When an Ga3≡N• dangling bond near the Al2SiO5/GaN(0001) interface (1.0 Å into the GaN from interface 2, the N face, (000-1), of GaN against Al2SiO5, total charge 0, reaction: N-H + H′2 → N-H′ + HH′) is calculated with r²SCAN (remark: one path at one site in one model; not checked against measurements), the energy of the initial state relative to the neutral passivated site alone and H2 in the gas is 0.14 eV, the energy of the transition state relative to the neutral passivated site alone and H2 in the gas is 2.29 eV and the energy of the final state relative to the neutral passivated site alone and H2 in the gas is 0.14 eV. We ran HISS on a Si dangling bond with three Si back-bonds in the near-interface region of Si(001) covered by HfO2 (0.6 Å into the Si from interface 1, the upper (001) face of Si against HfO2, total charge 0, reaction: Si-H + H′2 → Si-H′ + HH′) (remark: one path at one site in one model; an end point may not be fully relaxed; the same calculation in HSE06 missed its lab check) and found that its energy of the initial state relative to the neutral passivated site alone and H2 in the gas is 0.32 eV and its energy of the final state relative to the neutral passivated site alone and H2 in the gas is 0.42 eV. When an Hf2=O• dangling bond near the a-HfO2/1L WSe2 interface (1.2 Å into the amorphous HfO2 from interface 2, total charge 0, reaction: O-H + H′2 → O-H′ + HH′) is calculated with HISS (remark: one path at one site in one model; an end point may not be fully relaxed; the path dips below its start; not checked against measurements), the energy of the initial state relative to the neutral passivated site alone and H2 in the gas is 0.33 eV.